HSE06 predicts that monoclinic F18Hg3Rb4Sn3 in C2/m, no. 12 has a computed minimum vertical gap between the valence and conduction bands of 3.36 eV.

PBEsol gives monoclinic Mg2RaSe4Sr in Cm, no. 8 a crystallographic density D_x of 4.98 g/cm3.

r²SCAN gives hexagonal NaPd2 in P6/mmm, no. 191 a ΔH_f of 0.02 eV per atom.

HSE06 predicts that δ-B2H8Mg has a computed minimum vertical gap between the valence and conduction bands of 6.70 eV.

the Bethe-Salpeter equation (on r2SCAN's bands) gives K2InBr3 in Immm an E_b^BSE (lowest singlet exciton) of 0.977 eV, an E(first bright exciton) − E(S_1) of 0.000 meV, an offset above S_1 of the lowest singlet exciton that is not optically dark of 0.000 meV, a total oscillator strength per unit volume of the lowest-energy bright exciton of 3.46 per nm³, an oscillator strength f of the lowest-energy bright exciton, maximized over light polarization of 10.4 per nm³ and a ΔE_ST of 550.8 meV.

r2SCAN, for the best-conducting or the mean polarisation gives cubic MgO6Pb2Re in Fm-3m, no. 225 a first plasmon energy E_p (best-conducting or mean polarisation) of 0.92 eV.

HSE06 gives rhombohedral PbSSeSr in R3m, no. 160 a computed minimum vertical gap between the valence and conduction bands of 2.27 eV and a computed band gap with SOC of 1.83 eV.

Experimentally, N3Na (R-3m) has a refractive index of 1.38 (in the basal plane) and a size of the birefringence of 0.36 (at 589 nm). r2SCAN, of the electrons alone, at long wavelengths gives tetragonal N3Na in I4/mcm, no. 140 an optical refractive index of 1.645 and a Δn of 0.295.

r²SCAN gives trigonal BaBeO8Si3 in P3, no. 143 a net magnetic moment μ of 0.00 μB per atom.

r²SCAN predicts that orthorhombic Ge2H2S5 in Fdd2, no. 43 has a r2SCAN-calculated ε_inf of 4.16.

r2SCAN+rVV10 predicts that SnSeS in P2/m has a computed Kane energy at the minimum direct band gap of 0.00 eV and a computed optical absorption edge minus bandgap of 0.63 eV.

r²SCAN predicts that rhombohedral AlInO3 in R-3, no. 148 has an effective mass of electrons of 0.31 m₀.